First-principles data

1. N2 adsorbed on bare InP(110), coverage 0.68 per nm², intact: r2SCAN+rVV10 shortest bond from adsorbate N to surface In 2.82 Å, largest change in N-N bond length on adsorption 0.000 Å